[DFT-PBEsol] LiInSSe (space group I2_12_12_1), +3% uniaxial strain along [100], other dimensions held: strain energy = 2.859 meV/atom, uniaxial normal stress (compression negative) = 1.258 GPa
[r²SCAN+rVV10] tetragonal scheelite bismuth vanadium tetraoxide, +1.5% biaxial strain in the (110) plane: strain energy = 3.743 meV/atom, avg. in-plane stress (+ = tension) = 3.118 GPa